Calculated properties

Hf1 Zn3 [Pm-3m] was studied in RPA@r2SCAN, where its formation energy equals -0.16 eV per atom.

B2 Ba1 Lu1 O6 [R-3] was studied in DFT (PBEsol), where its formation energy equals -2.76 eV per atom.

Within optB88-vdW, Cu1 Sc1 Te2 [P-42<sub>1</sub>m] is found to have a formation energy of -0.78 eV per atom.

Within AM05, Ag1 Cl1 Cs2 [Cmcm] (remark: doubtful: it includes the strain energy of another functional's geometry) is found to have a formation energy of -0.88 eV per atom.

FeRuGa6 [Pmn21] was studied in r2SCAN meta-GGA, where its formation energy equals -0.25 eV per atom.

Mg4STe3 [Pmm2] was studied in DFT-LDA (remark: doubtful: it includes the strain energy of another functional's geometry), where its formation energy equals -0.98 eV per atom.

Si5Se7 [C2/m] was studied in DFT (PBEsol), where its formation energy equals -0.16 eV per atom.

Within BEEF-vdW, HfZrO4 [Pc] is found to have a formation energy of -3.54 eV per atom.

Ag2ZnSnS4 [Pc] was studied in PBEsol+D3(BJ), where its formation energy equals -0.48 eV per atom.

Mg2ZnSeTe2 [I-4m2] was studied in PET-MAD-S 1.6 (machine-learned potential), where its formation energy equals -1.03 eV per atom.

Within HSE06 hybrid DFT, Ba2 O6 Sn1 Zr1 [P4/mmm] is found to have a formation energy of -2.90 eV per atom.

Within DFT-LDA, Al3 As6 Bi1 Ga2 [P3m1] is found to have a formation energy of -0.26 eV per atom.

Within DFT-LDA, Se6 Ti1 Zr1 [Pm] is found to have a formation energy of -0.98 eV per atom.

Within DFT (PBEsol), cotunnite-type ZrO2 [Pnma] (remark: doubtful: two programs disagree under PBEsol) is found to have a formation energy of -3.46 eV per atom. Experimentally, ZrO2 (phase not stated) has a formation enthalpy of -1097 kJ/mol, or -3.79 eV/atom (298 K).

Within rVV10, AgAs2F12 [P-1] is found to have a formation energy of -1.91 eV per atom.

TiV2N [P4/nmm] was studied in SCAN, where its formation energy equals -1.02 eV per atom.

Within r2SCAN+D3(BJ), indium(III) hydride (InH<sub>3</sub>) [Immm] is found to have a formation energy of 0.37 eV per atom.

Al1 Ga1 Sc1 [P6<sub>3</sub>/mmc] was studied in N12, where its formation energy equals -0.41 eV per atom.

Within SCAN, Bi1 Cs1 F4 [P4/mmm] is found to have a formation energy of -2.66 eV per atom.

Within PET-OMat-S+D3(BJ) (machine-learned potential), Al3 Ga5 Se7 Te1 [P3m1] is found to have a formation energy of -0.55 eV per atom.

Be1 Br4 Li2 [I-42m] was studied in HSE06 hybrid DFT, where its formation energy equals -1.51 eV per atom.

Within rVV10, S3 Se3 V1 W2 [Cm] is found to have a formation energy of -0.71 eV per atom.

Within r2SCAN meta-GGA, Al1 Cs2 H6 K1 [Fm-3m] is found to have a formation energy of -0.35 eV per atom.

aluminium orthovanadate (AlVO<sub>4</sub>) [F-43m] was studied in r2SCAN+D3(BJ)-ATM, where its formation energy equals -2.79 eV per atom.

Ag1 La2 O1 P2 [C2/m] was studied in HSE06 hybrid DFT (remark: doubtful: it includes the strain energy of another functional's geometry), where its formation energy equals -1.82 eV per atom.

Within r2SCAN+D3(BJ)-ATM, Be1 Te5 Zn4 [R3m] is found to have a formation energy of -0.51 eV per atom.

Within DFT (PBEsol), C1 N2 Nb4 Ta2 [C2] is found to have a formation energy of -0.93 eV per atom.

La2 Si1 Zn1 [Fm-3m] was studied in DFT (PBEsol), where its formation energy equals -0.46 eV per atom.

L21 NbCo<sub>2</sub>Al was studied in HSE06 hybrid DFT, where its formation energy equals -0.54 eV per atom.

Within r2SCAN meta-GGA, BaCaCuIn [R3m] is found to have a formation energy of -0.23 eV per atom.

Cu3 Ni1 [P6<sub>3</sub>/mmc] was studied in r2SCAN meta-GGA, where its formation energy equals 0.04 eV per atom.

SiSe [Cmc21] was studied in rev-vdW-DF2, where its formation energy equals -0.26 eV per atom.